Simulation summary

At the DFT-PBEsol level, monoclinic InGaAl2As3Sb [No. 4] (4.5 GPa) shows a distance from Al to its farthest first-shell neighbor of 2.580 Å and a change in cell volume of -6.029 %.
According to PET-OMat-S (machine-learned potential), trigonal Cs2HfMgBr6 [No. 164] has a GH of 3.59 GPa, a VRH-averaged elastic modulus E of 9.81 GPa, a stiffness matrix element C11 of 15.15 GPa, a stiffness matrix element C12 of 7.80 GPa, a stiffness matrix element C13 of 8.98 GPa and a stiffness matrix element C33 of 39.05 GPa.